{"formula": "monoclinic Cs2RbTiCl6 (cesium rubidium titanium chloride)", "sg": "C2/m", "xc": "r2SCAN+U+rVV10", "electron density of states mass [m_e]": 3.0, "effective density of conduction states at 300 K [per cm³]": 1.3e+20, "distance to the next conduction band of its spin [eV]": 0.02, "distance to the conduction bottom of the other spin [eV]": 0.63, "hole mass [m_e]": 15, "hole density of states mass [m_e]": 5.8}
{"formula": "CaCrP2O7", "sg": "P-1", "xc": "r2SCAN+U", "electron density of states mass [m_e]": 16, "effective density of conduction states at 300 K [per cm³]": 1.6e+21, "distance to the next conduction band of its spin [eV]": 0.19, "hole density of states mass [m_e]": 18, "effective density of valence states at 300 K [per cm³]": 2e+21, "distance to the next valence band of its spin [eV]": 0.00}
{"formula": "MnIn3Br5", "sg": "I4/mcm", "xc": "r2SCAN+U+rVV10", "electron density of states mass [m_e]": 1.2, "effective density of conduction states at 300 K [per cm³]": 3.4e+19, "distance to the next conduction band of its spin [eV]": 0.58, "hole mass [m_e]": 0.62, "hole density of states mass [m_e]": 1.6, "effective density of valence states at 300 K [per cm³]": 4.9e+19}
{"formula": "monoclinic NaKTeO4", "sg": "P21/m", "xc": "DFT-r2SCAN", "electron density of states mass [m_e]": 0.66, "effective density of conduction states at 300 K [per cm³]": 1.3e+19, "distance to the next conduction band [eV]": 1.32, "hole mass [m_e]": 14, "hole density of states mass [m_e]": 20, "effective density of valence states at 300 K [per cm³]": 2.2e+21}
{"formula": "Nb3O7F", "sg": "Cm", "xc": "DFT-r2SCAN", "electron density of states mass [m_e]": 1.5, "effective density of conduction states at 300 K [per cm³]": 4.5e+19, "distance to the next conduction band [eV]": 0.11, "hole mass [m_e]": 2.1, "hole density of states mass [m_e]": 3.6, "effective density of valence states at 300 K [per cm³]": 1.7e+20}
{"formula": "trigonal Sr3ZnTa2O9 (strontium zinc tantalum oxide)", "sg": "P-3m1", "xc": "DFT-r2SCAN", "electron density of states mass [m_e]": 0.88, "effective density of conduction states at 300 K [per cm³]": 2.1e+19, "distance to the next conduction band [eV]": 0.14, "hole mass [m_e]": 0.98, "hole density of states mass [m_e]": 8.2, "effective density of valence states at 300 K [per cm³]": 5.9e+20}
{"formula": "monoclinic MgBr2·9H2O", "sg": "C2/c", "xc": "r2SCAN+rVV10", "electron density of states mass [m_e]": 0.44, "effective density of conduction states at 300 K [per cm³]": 7.3e+18, "distance to the next conduction band [eV]": 0.53, "hole mass [m_e]": 42, "hole density of states mass [m_e]": 20, "effective density of valence states at 300 K [per cm³]": 2.2e+21}
{"formula": "tetragonal VEuSrO2Br2", "sg": "I4mm", "xc": "r2SCAN+U", "electron density of states mass [m_e]": 0.67, "effective density of conduction states at 300 K [per cm³]": 1.4e+19, "distance to the next conduction band of its spin [eV]": 0.23, "distance to the conduction bottom of the other spin [eV]": 0.24, "hole mass [m_e]": 43, "hole density of states mass [m_e]": 13}
{"formula": "orthorhombic Li2ReCl6 (lithium rhenium chloride)", "sg": "Pnnm", "xc": "DFT-r2SCAN", "electron density of states mass [m_e]": 9.5, "effective density of conduction states at 300 K [per cm³]": 7.4e+20, "distance to the next conduction band of its spin [eV]": 0.00, "hole mass [m_e]": 13, "hole density of states mass [m_e]": 7.6, "effective density of valence states at 300 K [per cm³]": 5.2e+20}
{"formula": "KAcTe2", "sg": "P63/mmc", "xc": "r2SCAN+rVV10", "electron density of states mass [m_e]": 1.2, "effective density of conduction states at 300 K [per cm³]": 3.5e+19, "distance to the next conduction band [eV]": 0.25, "hole mass [m_e]": 0.86, "hole density of states mass [m_e]": 3.5, "effective density of valence states at 300 K [per cm³]": 1.6e+20}
{"formula": "monoclinic Li2CrCO7P", "sg": "P21", "xc": "r2SCAN+U", "electron density of states mass [m_e]": 15, "effective density of conduction states at 300 K [per cm³]": 1.4e+21, "distance to the next conduction band of its spin [eV]": 0.02, "hole mass [m_e]": 29, "hole density of states mass [m_e]": 15, "effective density of valence states at 300 K [per cm³]": 1.5e+21}
{"formula": "CsHoCdTe3", "sg": "Cmcm", "xc": "r2SCAN+rVV10", "electron density of states mass [m_e]": 0.83, "effective density of conduction states at 300 K [per cm³]": 1.9e+19, "distance to the next conduction band [eV]": 0.18, "hole mass [m_e]": 0.49, "hole density of states mass [m_e]": 0.73, "effective density of valence states at 300 K [per cm³]": 1.6e+19}
{"formula": "hexagonal RaPdO3 (radium palladium oxide)", "sg": "P63/mmc", "xc": "DFT-r2SCAN", "electron density of states mass [m_e]": 4.2, "effective density of conduction states at 300 K [per cm³]": 2.2e+20, "distance to the next conduction band [eV]": 0.10, "hole mass [m_e]": 2.9, "hole density of states mass [m_e]": 4.7, "effective density of valence states at 300 K [per cm³]": 2.6e+20}
{"formula": "tetragonal TlRa2BiO6 (thallium radium bismuth oxide)", "sg": "I4/m", "xc": "DFT-r2SCAN", "electron density of states mass [m_e]": 1.2, "effective density of conduction states at 300 K [per cm³]": 3.1e+19, "hole mass [m_e]": 0.92, "hole density of states mass [m_e]": 5.3, "effective density of valence states at 300 K [per cm³]": 3e+20, "distance to the next valence band [eV]": 0.03}
{"formula": "monoclinic SiO2", "sg": "C2/c", "xc": "DFT-r2SCAN", "electron density of states mass [m_e]": 0.62, "effective density of conduction states at 300 K [per cm³]": 1.2e+19, "distance to the next conduction band [eV]": 2.89, "hole mass [m_e]": 6.4, "hole density of states mass [m_e]": 14, "effective density of valence states at 300 K [per cm³]": 1.3e+21}
{"formula": "trigonal Pb2Tl2Ge2O7", "sg": "P-3m1", "xc": "DFT-r2SCAN", "electron density of states mass [m_e]": 0.77, "effective density of conduction states at 300 K [per cm³]": 1.7e+19, "distance to the next conduction band [eV]": 1.35, "hole mass [m_e]": 2.0, "hole density of states mass [m_e]": 5.2, "effective density of valence states at 300 K [per cm³]": 3e+20}
{"formula": "trigonal AgHgNpCl6 (silver mercury neptunium chloride)", "sg": "P312", "xc": "r2SCAN+rVV10", "electron density of states mass [m_e]": 0.29, "effective density of conduction states at 300 K [per cm³]": 4e+18, "distance to the next conduction band of its spin [eV]": 2.06, "distance to the conduction bottom of the other spin [eV]": 0.12, "hole mass [m_e]": 8.8, "hole density of states mass [m_e]": 6.9}
{"formula": "monoclinic Pb2CdNpO6 (lead cadmium neptunium oxide)", "sg": "P21/c", "xc": "DFT-r2SCAN", "electron density of states mass [m_e]": 5.6, "effective density of conduction states at 300 K [per cm³]": 3.3e+20, "distance to the next conduction band of its spin [eV]": 0.03, "hole density of states mass [m_e]": 23, "effective density of valence states at 300 K [per cm³]": 2.8e+21, "distance to the next valence band of its spin [eV]": 0.24}
{"formula": "orthorhombic BiSr2BaLi3Sb2", "sg": "Amm2", "xc": "r2SCAN+rVV10", "electron density of states mass [m_e]": 0.51, "effective density of conduction states at 300 K [per cm³]": 9.1e+18, "distance to the next conduction band [eV]": 0.51, "hole mass [m_e]": 0.37, "hole density of states mass [m_e]": 0.44, "effective density of valence states at 300 K [per cm³]": 7.2e+18}
{"formula": "LiCuRhF6", "sg": "C2/c", "xc": "DFT-r2SCAN", "electron density of states mass [m_e]": 27, "effective density of conduction states at 300 K [per cm³]": 3.6e+21, "distance to the next conduction band of its spin [eV]": 1.45, "hole mass [m_e]": 9.7, "hole density of states mass [m_e]": 7.7, "effective density of valence states at 300 K [per cm³]": 5.4e+20}
{"formula": "trigonal Cs3AcTa2O8 (cesium actinium tantalum oxide)", "sg": "P-3m1", "xc": "DFT-r2SCAN", "electron density of states mass [m_e]": 0.45, "effective density of conduction states at 300 K [per cm³]": 7.6e+18, "distance to the next conduction band [eV]": 0.36, "hole mass [m_e]": 8.3, "hole density of states mass [m_e]": 15, "effective density of valence states at 300 K [per cm³]": 1.4e+21}
{"formula": "CsLiSeCl6", "sg": "P312", "xc": "r2SCAN+rVV10", "electron density of states mass [m_e]": 9.0, "effective density of conduction states at 300 K [per cm³]": 6.7e+20, "distance to the next conduction band [eV]": 0.01, "hole mass [m_e]": 14, "hole density of states mass [m_e]": 20, "effective density of valence states at 300 K [per cm³]": 2.3e+21}
{"formula": "monoclinic ordered Cs0.5Rb0.5TlCl2", "sg": "P2/m", "xc": "r2SCAN+rVV10", "electron density of states mass [m_e]": 0.51, "effective density of conduction states at 300 K [per cm³]": 9e+18, "distance to the next conduction band [eV]": 0.59, "hole mass [m_e]": 2.0, "hole density of states mass [m_e]": 2.6, "effective density of valence states at 300 K [per cm³]": 1e+20}
{"formula": "monoclinic Ba2AmWO6 (barium americium tungsten oxide)", "sg": "C2/m", "xc": "r2SCAN+U", "electron density of states mass [m_e]": 3.8, "effective density of conduction states at 300 K [per cm³]": 1.8e+20, "distance to the next conduction band of its spin [eV]": 0.24, "hole mass [m_e]": 4.1, "hole density of states mass [m_e]": 5.9, "effective density of valence states at 300 K [per cm³]": 3.6e+20}